Computed values

crystal, space group, system, functional, remark, result
AlN, "P63mc, No. 186", "cleavage along the (10-10) plane, hexagonal wurtzite, split between atomic layers originally 1.79 Å apart, Al and N in both surface layers", r²SCAN, -, bonds cut per unit area of the cleavage plane 12.9 per nm²; P-wave modulus perpendicular to the plane 412 GPa
amorphous Al2O3 on amorphous In3GaZn2O8, -, Al atom (bonded to 4 O at 1.74 to 1.82 Å; 4.8 Å from the defect's centre; 0.3 Å into the amorphous In3GaZn2O8 from the interface) at an O vacancy with added NH (charge +3; spin moment 1 μB; 1.0 Å into the amorphous In3GaZn2O8 from the interface) in a stack, r2SCAN ΔSCF on HSE06 geometries, atoms' shifts narrowly missed their lab check; one small model of the interface; the mean of any spin-split line; includes a wider rearrangement of the stack; atoms move off their sites; the frozen core made Al's shifts 12% off in test molecules; includes this model's interface dipole, Al 2p binding energy shift relative to the average inside the defect-free amorphous Al2O3 0.14 eV